Computed values

* low-density non-crystalline InGaZnO4 (mass density 5.24 g/cm³), metal with a share of the trapped electrons at an O vacancy holding one H (charge -1; with two electrons trapped on metals): HSE06 ΔSCF on r2SCAN geometries (remark: not checked against measurements; a learned potential made the glass; without the cell's charged background, about 0.2 eV higher per unit of positive charge; some sites may ionize in a larger cell; some sites include a lasting rearrangement of the glass; most sites are probably less stable than at charge +1) In 3d XPS binding-energy shift from the element's average in the defect-free film (mean over 28 In-occupied sites) -0.50 eV, lower end of the range of In 3d binding-energy shifts ΔE_b at 28 In sites (zero at the In mean of the film without defects) -1.45 eV, In 3d core-level binding energy shift relative to the In average in the defect-free film (maximum over 28 sites where the atom is In) 0.48 eV, In 3d BE shift vs. the defect-free film's In mean (average of the 12 sites with 4 O as bonded neighbors) -0.65 eV
* amorphous In-Ga-Zn-O (In:Ga:Zn = 1:2:1), In atom (with a share of the trapped electrons; neighbours O at 2.04, 2.17 and 2.20 Å; nearest metal Ga at 2.85 Å; 1.79 Å from the defect) at an O vacancy (charge 0; the missing O was bonded to 1 In, 1 Ga and 1 Zn; nearest metals Ga at 1.7 Å, In at 1.8 Å, Zn at 1.9 Å, Ga at 3.7 Å and In at 4.0 Å): LAK ΔSCF on r2SCAN geometries (remark: not checked against measurements; a learned potential made the glass) In 3d chemical shift in binding energy, referenced to the average of all In sites in the defect-free film -0.19 eV
* amorphous In-Zn oxide (In:Zn = 1:1), In atom (neighbours O at 2.12, 2.15, 2.15, 2.17 and 2.19 Å; nearest metal Zn at 3.26 Å), defect-free, quenched sample 7: r2SCAN ΔSCF (remark: not checked against measurements; a learned potential made the glass) In 3d chemical shift in binding energy, referenced to the average of all In sites in the defect-free film -0.16 eV
* amorphous In-Zn mixed oxide with a molar In-to-Zn ratio of 5:1, In atom (with a share of the trapped electrons; neighbours O at 2.09, 2.14, 2.16 and 2.33 Å; nearest metal In at 2.95 Å; 2.38 Å from the defect) at an O vacancy holding one H (charge -1; as H on metal; the missing O was bonded to 3 In; nearest metals In at 1.8 Å, In at 2.1 Å, In at 2.4 Å, In at 3.4 Å and In at 3.6 Å): r2SCAN ΔSCF (remark: not checked against measurements; a learned potential made the glass; it may ionize in a larger cell; metals trap two of the electrons, and in HSE06 such forms are almost never as stable as charge +1; without the cell's charged background, about 0.2 eV higher per unit of positive charge) In 3d chemical shift in binding energy, referenced to the average of all In sites in the defect-free film -0.03 eV
* amorphous In-Ga oxide (In:Ga = 2:1), In atom (neighbours O at 2.06, 2.17, 2.18, 2.23, 2.25 and 2.30 Å; nearest metal In at 3.26 Å), defect-free, quenched sample 3: LAK ΔSCF on r2SCAN geometries (remark: not checked against measurements; a learned potential made the glass) In 3d chemical shift in binding energy, referenced to the average of all In sites in the defect-free film -0.24 eV
* glassy In2O3, In atom (neighbours O at 2.04, 2.07, 2.19, 2.19 and 2.30 Å; nearest metal In at 3.01 Å; 3.29 Å from the defect) at an O vacancy (charge +2; the missing O was bonded to 3 In; nearest metals In at 2.3 Å, In at 2.4 Å, In at 3.3 Å, In at 3.4 Å and In at 4.0 Å): LAK ΔSCF on r2SCAN geometries (remark: not checked against measurements; a learned potential made the glass; includes a lasting rearrangement of the glass; without the cell's charged background, about 0.2 eV higher per unit of positive charge) In 3d chemical shift in binding energy, referenced to the average of all In sites in the defect-free film 0.28 eV
* amorphous InGaZnO4 capped with amorphous SiO2 (model no. 2), In atom (bonded to 5 O at 2.06 to 2.27 Å and 1 F at 2.37 Å; bonded to the added F; 2.6 Å into the amorphous InGaZnO4 from the interface) at an O vacancy with added F (charge +1; 1.9 Å into the amorphous InGaZnO4 from the interface) in a stack: r2SCAN ΔSCF on HSE06 geometries (remark: atoms' shifts narrowly missed their lab check; one small model of the interface) In 3d BE shift (reference: mean peak position inside the amorphous InGaZnO4, defect absent) 0.32 eV
* amorphous In-Zn mixed oxide with a molar In-to-Zn ratio of 2:1, In atom (neighbours O at 2.04, 2.15, 2.16, 2.21 and 2.24 Å; nearest metal Zn at 3.15 Å; 2.49 Å from the defect) at an O vacancy (charge +2; the missing O was bonded to 3 In and 1 Zn; nearest metals Zn at 2.0 Å, In at 2.4 Å, In at 2.5 Å, In at 2.6 Å and In at 3.3 Å): LAK ΔSCF on r2SCAN geometries (remark: not checked against measurements; a learned potential made the glass; without the cell's charged background, about 0.2 eV higher per unit of positive charge) In 3d chemical shift in binding energy, referenced to the average of all In sites in the defect-free film 0.22 eV